Crystal  Symmetry  Functional  mh* (harmonic average over directions) [m_e]
Hf2PtSe6  R-3  GLLB-SC  0.359